DFT results

formula & symmetry & system & functional & surface energy σ [J/m^2] \\
\hline
Cu2Ga2Te3S & C2 & (20-1) surface & r2SCAN meta-GGA & 0.42 \\
Ca3GdTe4 & Pmmm & (001) surface & r2SCAN meta-GGA & 0.54 \\